First-principles data

Task: estimate the TASK result for an As dangling bond (backed by two Ga and one In) with added OH near the interface of Al2O3 on In0.5Ga0.5As(110) (0.6 Å into the In0.5Ga0.5As from interface 1, the upper (110) face of In0.5Ga0.5As against Al2O3) (remark: one site in one model; shallow levels aren't counted; a lower structure may be missing; the passivant doesn't stay bonded at the defect; the defect moves or rebonds away from this site; its depth differs with its charge).
Answer: lowest-energy charge state over the entire In0.5Ga0.5As bandgap -2 e

Q: What does HISS give for interstitial H near the pseudomorphic In0.5Ga0.5As/InP(001) interface (3.4 Å into the InP from interface 1, bonded to 1 P at charge +1, bonded to 1 In at charge -1) (remark: one site in one model; shallow levels aren't counted; its depth differs with its charge)?
A: The lowest-energy charge state over the entire In0.5Ga0.5As bandgap is 1 e.